First-principles data

With r²SCAN+rVV10, we obtain for AlSe6Zr2 (R-3m) an E_form of -1.22 eV atom⁻¹.
Calculations on GeMn (P4/mmm) with DFT (r2SCAN) yield an E_form of -0.03 eV atom⁻¹.
Calculations on CoZn2In (Pmmn) with r²SCAN+rVV10 yield an E_form of 0.08 eV atom⁻¹.
Calculations on Fe6Pd (P4/nmm) with DFT (r2SCAN) yield an E_form of -0.04 eV atom⁻¹.
Calculations on Ni2O6SiTi (P-1) with r²SCAN+U yield an E_form of -2.39 eV atom⁻¹.
Calculations on NSc3Zr (P3m1) with DFT (r2SCAN) yield an E_form of -0.83 eV atom⁻¹.
With r²SCAN+rVV10, we obtain for BaY2Te4 (Cm) an E_form of -1.78 eV atom⁻¹.
With r²SCAN+U, we obtain for CoO6Sc2Zr (R3) an E_form of -3.32 eV atom⁻¹.
Calculations on Tm4B3C4 (P-1) with DFT (r2SCAN) yield an E_form of -0.67 eV atom⁻¹.
With r²SCAN+U, we obtain for GeO4Zn2 (I-42d) (no spin) an E_form of -1.82 eV atom⁻¹.
With r²SCAN+rVV10, we obtain for RuIr2O7 (Cc) an E_form of -0.95 eV atom⁻¹.
With r²SCAN+rVV10, we obtain for AgInO(AsO4) (C2/c) an E_form of -1.20 eV atom⁻¹.
With DFT (r2SCAN), we obtain for B2Si (C222) (no spin) an E_form of 0.07 eV atom⁻¹.
Calculations on MgGa2GeN4 (Cmc21) with DFT (r2SCAN) yield an E_form of -0.67 eV atom⁻¹.
Calculations on MgMoO (Cm) with DFT (r2SCAN) yield an E_form of -1.89 eV atom⁻¹.
Calculations on Hf2N4V (Pnma) with DFT (r2SCAN) yield an E_form of -1.52 eV atom⁻¹.
Calculations on AlC (P-3) with r²SCAN+rVV10 yield an E_form of -0.03 eV atom⁻¹.
Calculations on BaFeLaMoO6 (P2_1/m) with r²SCAN+U yield an E_form of -2.69 eV atom⁻¹.
With DFT (r2SCAN), we obtain for LaMn2V (P2/c) an E_form of -0.09 eV atom⁻¹.
With DFT (r2SCAN), we obtain for Cu2HfRu5 (I4/mmm) an E_form of 0.08 eV atom⁻¹.
With r²SCAN+rVV10, we obtain for Ag2S3SnZn (Ima2) an E_form of -0.45 eV atom⁻¹.
Calculations on BiIn3Te6 (P21/m) with DFT (r2SCAN) yield an E_form of -0.39 eV atom⁻¹.
With DFT (r2SCAN), we obtain for Ge2O6Tc (P1) an E_form of -1.74 eV atom⁻¹.
With r²SCAN+rVV10, we obtain for AlCrFeScTe6 (Cm) an E_form of -0.53 eV atom⁻¹.
Calculations on ordered Ga0.2Al0.8N (P2_1) with DFT (r2SCAN) yield an E_form of -1.43 eV atom⁻¹.
With r²SCAN+rVV10, we obtain for MoSe (P63/m) an E_form of -0.47 eV atom⁻¹. Measurements on Mo6Se6 (phase not stated) find a formation enthalpy of -478.4 kJ/mol (298 K, fluorine combustion calorimetry).
With r²SCAN+rVV10, we obtain for BiCu4O3 (P-1) an E_form of -0.62 eV atom⁻¹.
With DFT (r2SCAN), we obtain for Fe3Ir8Ge (P-62m) an E_form of 0.01 eV atom⁻¹.
With DFT (r2SCAN), we obtain for Sn2TeY2 (Amm2) an E_form of -0.78 eV atom⁻¹.
Calculations on MoO4Sn2 (P2_1/c) with r²SCAN+rVV10 yield an E_form of -1.72 eV atom⁻¹.
With r²SCAN+rVV10, we obtain for ordered GaAs0.8P0.2 (I-4) an E_form of -0.45 eV atom⁻¹.
With DFT (r2SCAN), we obtain for Ga2H4K3MnO10 (P1) an E_form of -1.60 eV atom⁻¹.